Calculated properties

r2SCAN gives ordered CuIn0.5Al1.5 [No. 115] a resistivity times mean free path along worst axis of 11.4 ×10⁻¹⁶ Ω m².
r2SCAN gives Ti2PdCu [No. 123] a resistivity times mean free path along worst axis of 8.88 ×10⁻¹⁶ Ω m².
r2SCAN gives LaSc2Ir2 [No. 139] a resistivity times mean free path along worst axis of 20.5 ×10⁻¹⁶ Ω m².
r2SCAN predicts that AgAu4Bi [No. 191] has a resistivity times mean free path along worst axis of 14.0 ×10⁻¹⁶ Ω m².
r2SCAN predicts that Ca3Pd2Ag [No. 65] has a resistivity times mean free path along worst axis of 20.5 ×10⁻¹⁶ Ω m².
r2SCAN predicts that Ca4MgAu5 [No. 123] has a resistivity times mean free path along worst axis of 10.8 ×10⁻¹⁶ Ω m².
r2SCAN gives Ba2Ag3Al [Fmmm] a resistivity times mean free path along worst axis of 37.6 ×10⁻¹⁶ Ω m² and a spin polarisation of current of -14 %.
r2SCAN predicts that CaRh2In3 [No. 63] has a resistivity times mean free path along worst axis of 28.7 ×10⁻¹⁶ Ω m².
r2SCAN predicts that Ca8Pt2Au [No. 8] has a resistivity times mean free path along worst axis of 31.0 ×10⁻¹⁶ Ω m².
r2SCAN predicts that Hf4PtAl [I422] has a resistivity times mean free path along worst axis of 34.5 ×10⁻¹⁶ Ω m².
r2SCAN predicts that Sc3TiAl4 [No. 123] has a resistivity times mean free path along worst axis of 29.1 ×10⁻¹⁶ Ω m² and a spin polarisation of current of -9 %.
r2SCAN predicts that ScMgAg [No. 107] has a resistivity times mean free path along worst axis of 10.7 ×10⁻¹⁶ Ω m².
r2SCAN gives FeIr4Al5 [No. 123] a resistivity times mean free path along worst axis of 35.1 ×10⁻¹⁶ Ω m².
r2SCAN+rVV10 predicts that Y3Ru2 [I4/mmm] has a resistivity times mean free path along worst axis of 18.1 ×10⁻¹⁶ Ω m².
r2SCAN predicts that MgCuGa2 [No. 63] has a resistivity times mean free path along worst axis of 17.7 ×10⁻¹⁶ Ω m².
r2SCAN predicts that NaCuSe3 [No. 15] has a resistivity times mean free path along worst axis of 88.4 ×10⁻¹⁶ Ω m².